With PBE+U, we obtain for FeCoCr4O8 in Imm2 a maximum local spin moment of 3.710 Bohr magnetons.

Calculations on ordered Sc0.5Al0.5N in R-3m, rhombohedral ((10-10) biaxial strain, ε∥ = +3.6%, ε⊥ = 0) with PBE yield a calculated lowest direct bandgap of 1.396 eV.

With rVV10, we obtain for ordered Ga0.5Al0.5BN2 in Cm, monoclinic ((100) plane strained biaxially by -1%) a calculated electronic band gap of 4.10 eV.

With PBEsol, we obtain for InGaSe2 in P4/mmm (+4.5% biaxial strain in the (001) plane, other dimensions held) (remark: without LO-TO splitting) a highest phonon wavenumber at q = 0 (without LO–TO splitting) of 146 1/cm.

With PET-OMAD-S (machine-learned potential), we obtain for NaAlTe2 in I4/mcm, tetragonal ((001) biaxial strain, ε∥ = -1.5%, ε⊥ = 0) an E(ε) − E(0) of 1.636 meV atom⁻¹ and an average in-plane normal stress (+ tensile, − compressive) of -0.642 GPa.

With r2SCAN, we obtain for Y3CF5 in P-62m, hexagonal (under 6 GPa pressure) (remark: doubtful) a hole conductivity effective mass (directional harmonic mean) of 0.625 m_e.

Calculations on KVF5 in Pmc21 with PBE+U yield a V/N of 15.9 A^3/atom.

Calculations on SrMnAs2O7 in P-1 with PBE+U yield a net magnetic moment μ of 0.00 μ_B/atom.